DFT results

Compound; Case; Theory; Remark; Result
clean α-Al₂O₃(0001) surface; "surface Al atom (bonded to 3 O, and to C of the adsorbate; 0.5 Å above the adsorbate-free surface's top heavy atom; one of 2 alike) beside reacted GaMe3 (split into CH3Ga (on O) and 2 × CH3 (on Al)), coverage 0.73 per nm²"; HSE06 ΔSCF on r2SCAN+rVV10 geometries; "its lab check passed, but had no case like this; its calibration, in a metal, may not carry over; other products may be lower"; Al 2p3/2 binding energy (referenced to the vacuum level of the adsorbate-free surface, calibrated to one measured line) 77.53 eV
bare Cu(111); Al atom (bonded to 3 C, and to 3 Cu of the surface) of intact adsorbed AlEt3, coverage 1.14 per nm²; RPBE ΔSCF on r2SCAN+rVV10 geometries; "its lab check passed, but had no case like this; its calibration, in a metal, may not carry over"; Fermi-referenced Al 2p3/2 XPS binding energy calibrated to a single measured peak 72.31 eV
clean (101̄0)-oriented AlN surface; "surface Al atom (bonded to 3 N, and to Cl of the adsorbate; level with the adsorbate-free surface's top heavy atom) beside reacted SiH2Cl2 (split into ClH2Si (on Al and N) and Cl (on Al)), coverage 1.08 per nm²"; r2SCAN ΔSCF on r2SCAN+rVV10 geometries; "its lab check passed, but had no case like this; its calibration, in a metal, may not carry over; other products may be lower"; Al 2p3/2 binding energy (referenced to the vacuum level of the adsorbate-free surface, calibrated to one measured line) 78.79 eV
clean (110)-oriented RuAl surface; "surface Al atom (bonded to 6 Ru and 4 Al, and to Ru of the adsorbate; level with the adsorbate-free surface's top heavy atom; one of 2 alike) beside reacted Ru(EtCp)2 (split into C14H17Ru (on Al and Ru) and H (on Ru)), coverage 1.00 per nm²"; r2SCAN ΔSCF on r2SCAN+rVV10 geometries; "its lab check passed, but had no case like this; its calibration, in a metal, may not carry over; other products may be lower"; Fermi-referenced Al 2p3/2 XPS binding energy calibrated to a single measured peak 72.06 eV
clean (110)-oriented NiAl surface; "surface Al atom (bonded to 6 Ni and 4 Al, and to Br of the adsorbate; level with the adsorbate-free surface's top heavy atom) beside adsorbed atomic Br, coverage 1.08 per nm²"; PBEsol ΔSCF on r2SCAN+rVV10 geometries; "its lab check passed, but had no case like this; its calibration, in a metal, may not carry over"; Fermi-referenced Al 2p3/2 XPS binding energy calibrated to a single measured peak 72.84 eV
gaseous trimethylaluminium (AlMe3); Al atom (bonded to 3 C), isolated molecule; r2SCAN ΔSCF on r2SCAN+rVV10 geometries; "its lab check passed, but lacked some of these elements; its calibration, in a metal, may not carry over"; Al 2p3/2 CEBE (vs. vacuum, calibrated to one measured line) 79.34 eV
bare Al(111) slab; "surface Al atom (bonded to 3 Al, and to 2 O of the adsorbate; 0.9 Å above the adsorbate-free surface's top heavy atom) beside the adsorbed product of the step MoO2Cl2 → MoOCl2* + O*, coverage 0.91 per nm²"; r2SCAN ΔSCF on r2SCAN+rVV10 geometries; "its lab check passed, but had no case like this; the product may have lower forms"; "Fermi-referenced Al 2p3/2 XPS binding energy calibrated to a single measured peak 73.55 eV; ΔBE(Al 2p3/2) vs. the substrate peak 0.90 eV; Al 2p3/2 initial-state shift vs. the substrate line 0.54 eV; final-state (screening) contribution to the Al 2p3/2 binding energy shift from the substrate line 0.36 eV"
bare CoSi₂(111) slab whose topmost trilayer is Si–Co–Si; Al atom (bonded to 3 Cl, and to Co of the surface) of intact adsorbed AlCl3, coverage 0.91 per nm²; r2SCAN ΔSCF on r2SCAN+rVV10 geometries; "its lab check passed, but had no case like this; its calibration, in a metal, may not carry over"; Fermi-referenced Al 2p3/2 XPS binding energy calibrated to a single measured peak 74.14 eV
α-cristobalite SiO2(101) with 4.9 single silanols per nm²; "Al atom (in C6H19AlN3; bonded to 3 N, and to O of the surface) of reacted Al(NMe2)3 (turned into C6H19AlN3 (with H from the slab, on O)), coverage 0.61 per nm²"; PBEsol ΔSCF on r2SCAN+rVV10 geometries; "its lab check passed, but had no case like this; its calibration, in a metal, may not carry over; other products may be lower"; Al 2p3/2 binding energy (referenced to the vacuum level of the adsorbate-free surface, calibrated to one measured line) 78.88 eV